With one-shot HSE06 on r²SCAN+rVV10 orbitals and geometries, we obtain for a vacuum-separated ZrO2 (100) slab containing 6 cation layers and constructed from the monoclinic structure (space group P21/c) (2×1 cell, bare) (remark: not checked against measurements) a specific surface energy (mean of both faces) of 1.63 J m⁻² and a ΔE_tot w.r.t. the bulk P21/c phase of 468.5 meV per cation.

With HSE06 on r²SCAN+rVV10 geometries, we obtain for a free-standing (111) slab of polar orthorhombic (Pca21) HfO2 with 3 cation layers (polar axis c, 1×2 cell, with 1 × (O²⁻ added on the positive face and O²⁻ taken off on the negative face) per 90 Å² cell) (remark: not checked against measurements) a specific surface energy (mean of both faces) of 1.31 J m⁻², a ΔE_tot w.r.t. the bulk P21/c phase of 682.5 meV per cation, an energy of the parent bulk crystal relative to the bulk monoclinic (P21/c) phase of 72.4 meV per cation, a reaction energy per pair of charges placed on the surfaces, relative to the clean slab (negative if favourable) of 0.232 eV, a vacuum level offset ΔE_vac (positive polar face minus negative polar face) of 0.23 eV and a Δ(E_vac − E_VBM) relative to the bare film (bulk VBM, mean of the two faces) of -0.03 eV.

With HSE06 on r²SCAN+rVV10 geometries, we obtain for a free-standing (100) film of 6 cation layers cut from monoclinic (P21/c) Hf0.5Zr0.5O2 (Hf and Zr in alternate planes, 1×2 cell, bare) (remark: not checked against measurements) a specific surface energy (mean of both faces) of 1.71 J m⁻², a ΔE_tot w.r.t. the bulk P21/c phase of 488.8 meV per cation and an abs. face-to-face vacuum-level offset of 0.00 eV.

With PBEsol on r²SCAN+rVV10 geometries, we obtain for a free-standing (0001) film of 12 cation layers cut from layered hexagonal (P63/mmc) AlN (indexed on a 3.3 × 3.3 × 4.1 Å cell, bare) (remark: not checked against measurements) a specific surface energy (mean of both faces) of 0.96 J m⁻², a relative energy (bulk P63mc wurtzite taken as zero) of 276.8 meV per cation, an energy of the crystal that it was cut from relative to the bulk wurtzite (P63mc) phase of 183.6 meV per cation and an abs. face-to-face vacuum-level offset of 0.00 eV.

Calculations on an isolated TiO2(100) slab of 3 cation layers cleaved from bulk anatase (I41/amd) (bare) with one-shot HSE06 on r²SCAN+rVV10 orbitals and geometries (remark: not checked against measurements; it may have no barrier to the lower form; only metastable) yield a specific surface energy (mean of both faces) of 0.78 J m⁻².

With optB88-vdW//rev-vdW-DF2, we obtain for the (103) surface of TaAl3 (space group I4/mmm, #139) (outer planes as cut: Al/Ta/Al/Al at depths of 0.0/0.6/1.1/1.7 Å, axes: 3.8 × 3.8 × 8.6 Å) (remark: not checked against measurements) a specific surface energy (at mid-range chemical potentials) of 2.57 J m⁻².

With r²SCAN+rVV10, we obtain for a freestanding (110)-oriented film of rocksalt GaN (Fm-3m, 3 cation layers thick) (bare) (remark: not checked against measurements; unsure, as the film's gap is nearly or fully closed in r2SCAN+rVV10) a specific surface energy (mean of both faces) of 2.65 J m⁻², a relative energy (bulk P63mc wurtzite taken as zero) of 2253.0 meV per cation and an abs. face-to-face vacuum-level offset of 0.00 eV.